DFT results

InAl2AsSb2 (space group Cm) by DFT-LDA → mean electron mass 0.07 electron masses
Al1 Ba3 O7 P1 (space group No. 186) by r2SCAN meta-GGA → mean electron mass 0.57 electron masses
Ge2 S1 Se1, 2D form, in-plane εxx = εyy = +2.4% by DFT (PBEsol) (remark: doubtful) → mean electron mass 0.23 electron masses
Ga1 In1 Se1 Te1 (space group No. 160) by RPBE+D3 → mean electron mass 0.08 electron masses